Calculated properties

Formula, Symmetry, System, Functional, Remark, Result
6-atom Ru nanocluster on ML h-BN, -, "lowest-energy structure found, unreacted with the surface", HSE06+D3(BJ)//r2SCAN+rVV10, the same calculation in r2SCAN+rVV10 missed its lab check; the program warned about an electronic state, "energy gain per atom on clustering of isolated adatoms (positive if clustering is favourable) 2.15 eV; E_bind per atom, free-atom reference (positive = stable) 2.92 eV; reaction energy for dissociation into adsorbed fragments of 4 and 2 atoms 4.85 eV"
zinc-blende InP, F-43m, "Mg at the In position (Mg(In)), in the q = -1 charge state", PBEsol, -, nearest-neighbor Mg–P distance (4 P atoms) 2.52 Å; Mg–P stretching force constant for the 4 nearest P neighbors 4.2 eV/Å²
the gas-phase oxidative addition RhCl(PF3) + NH3 → RhH(NH2)Cl(PF3), -, -, r2SCAN-D4//ωB97X-D3(BJ), the same calculation in ωB97M-V missed its lab check on activation energies, "Δ‡H at 298 K (singlet PES, referenced to separated reactants) -31.1 kJ mol⁻¹"
InGaZnO4 (R3m) containing 3.1×10²¹ cm⁻³ of Sn_Ga defects (25% of Ga sites), -, "crystalline, Ga and Zn in distinct layers, ordered neutral dopants, lattice constants fixed at pristine r2SCAN values, SOC neglected", LAK on r2SCAN geometries, not checked against measurements, "EF − EC (rigid-band approximation, undoped host at the same electron concentration) 1.952 eV; N(EF) of the undoped host with rigid bands filled to the same electron concentration 3.4e+21 per eV per cm³"
GaN, P63mc, "Mg interstitial at the perfect 1/3⟨11-20⟩(0001) screw dislocation, Burgers vector 1/3⟨11-20⟩, line along ⟨11-20⟩, core structure: shuffle set, in the middle of a six-membered ring, one defect per 12.7 Å of line", HSE06 on r2SCAN geometries, the same calculation in r2SCAN missed its lab check in Si, "defect–dislocation interaction energy at EF = Eg/2 above the VBM, attraction counted as positive, charge 0 at the core and +2 in bulk 1.51 eV; defect–dislocation binding energy for q = +2, positive for attraction 1.33 eV"
gas-phase dissociative electron attachment e⁻ + PCl2(OtBu) → PCl2⁻ + OtBu, -, -, PBE0-D3(BJ)//ωB97X-D3(BJ), not checked against measurements, 0 K thermochemical limit for the reaction 2.01 eV
F on O's site in amorphous In-Ga-Zn oxide (In:Ga:Zn = 1:2:1), -, "Fermi level at the conduction band minimum, against ½F2 and ½O2", HSE06, a learned potential made the glass; not checked against measurements, σ of the defect formation energy E^f over all sampled sites for q = +1 0.27 eV
one Cr atom on free-standing monolayer 1H-WSe2 with two neighbouring Se vacancies in the upper face, -, -, r2SCAN+rVV10, this method missed its lab check, "depth of the deepest binding site below the free-atom energy (positive if bound) 2.82 eV; energy at the penetration transition state, referenced to the free atom 0.19 eV; ΔE at the most stable site vs. bulk Cr 0.93 eV; energy relative to bulk Cr at the transition state for passing through 3.94 eV; most favorable site energy, adatom on the perfect sheet as reference -1.93 eV; energy of the penetration transition state referenced to the adatom on the pristine sheet 1.08 eV"
the reaction CH2CCH* → CH2C* + CH* on Si/Ti-terminated C54-TiSi2(131) (axes a < b < c), -, -, rev-vdW-DF2, a much lower path may exist, "TS bond distance of the cleaving C–C bond 1.79 Å; rigid-slab imaginary frequency at the first-order saddle point, given as a positive number 231 cm-1; total net Bader charge of the adsorbed species in the TS geometry -2.26 e; zero-point energy contribution to the forward activation barrier -0.06 eV"
(0001)-oriented cobalt with a clean surface, -, "etch step HCl(g) → Cl (on 3 Co) + H (on 3 Co) (HCl breaking its H-Cl bond), 0.84 nm² supercell", rev-vdW-DF2//r2SCAN+rVV10, not checked against measurements, adsorption energy before reaction (negative if bound) -0.21 eV; ΔE_rxn (separated reactants → product) -1.93 eV
O(2×1)/Mo(110) with threefold-hollow adsorption at θ_O = 0.5, -, "surface Mo atom (bonded to 2 O and 10 Mo, and to Cl of the adsorbate; 1.1 Å below the adsorbate-free surface's top heavy atom) beside reacted SiCl4 (split into Cl3Si (on O) and Cl (on Mo)), surface concentration Γ = 0.89 nm⁻²", r2SCAN on r2SCAN+rVV10 geometries, other products may be lower, "atoms-in-molecules (AIM) charge on Mo in the ground state 0.60 e; QTAIM charge of Mo in the presence of the core hole, including the hole's charge 0.17 e"
Pca2₁ ZrO2 with 6.25% Ce on the cation sites, -, "(001) layer strained biaxially by -2%, random alloy modelled by a single Zr30Ce2O64 SQS, no domain walls, long axis as 1 and polarization direction as 3, fluorite taken as the nonpolar reference", r2SCAN, not checked against measurements, piezoelectric tensor component e33 -0.86 C/m2; piezoelectric tensor component e31 -0.95 C/m2; piezoelectric tensor component e32 -1.92 C/m2; piezoelectric tensor component e15 -0.05 C/m2; piezoelectric tensor component e24 0.86 C/m2